With RPBE//rev-vdW-DF2, we obtain for the reaction Ir(EtCp)(cod)(g) + 9/2 CH3CH(CH3)OH(g) → Ir(s) + 9/2 CH3C(CH3)O(g) + 15/2 C2H4(g) (cod: 1,5-cyclooctadiene) (remark: this method missed its lab check, putting depositions too far uphill) a reaction energy (electronic) of 3.16 eV, a thermodynamic driving force as ΔG of reaction at 200 °C, each gas at 1 bar of -3.43 eV, a thermodynamic driving force as ΔG of reaction at 300 °C, each gas at 1 bar of -4.64 eV and a thermodynamic driving force as ΔG of reaction at 400 °C, each gas at 1 bar of -5.84 eV.
Calculations on the reaction H2* → 2 H* on Ru(0001) precovered with 1.9 dmbd per nm² (1.59 nm² cell, dmbd: 2,3-dimethylbutadiene) with r²SCAN+rVV10//rev-vdW-DF2 (remark: the same calculation in rev-vdW-DF2 missed its lab check on clean surfaces' barriers) yield a reverse activation energy relative to the separately adsorbed products of 0.85 eV and an ETS relative to the gas-phase reactant of -0.63 eV.